Simulation summary

TPSS predicts that RhCu (Pm-3m) has a magnetic moment per atom of 0.51 μB/atom.

DFT-PBEsol gives TiAg3 (P63/mmc) (-1% biaxial strain in the (0001) plane) a magnetic moment per atom of 0.21 μB/atom.

MS-B86bl gives ReFeB2 (Amm2) a magnetic moment per atom of 0.46 μB/atom.

DFT-PBEsol predicts that W2Co3Cu (R-3m) (on the lattice of Nb2Co3Cu) has a magnetic moment per atom of 0.29 μB/atom.

DFT (r2SCAN) gives bismuth chromite (R3c) a magnetic moment per atom of 0.00 μB/atom. Experimentally, BiCrO3 (C2/c) has a saturation moment per atom of 0.01 μB (in a saturating field, approximate weak net moment of antiferromagnet, below 120 K).

DFT (r2SCAN) gives Co4Ni (Immm) (+1.2% biaxial strain in the (100) plane) a magnetic moment per atom of 1.63 μB/atom.

EV93 gives Zr2CrMn2Fe (C2/m) (remark: doubtful) a magnetic moment per atom of 0.57 μB/atom.

DFT (r2SCAN) gives Rh2FeSb (I4/mmm) a magnetic moment per atom of 0.90 μB/atom. Measurements on Rh2FeSb (phase not stated) find a saturation moment per atom of 0.7 μB (77 K, in 7 kOe).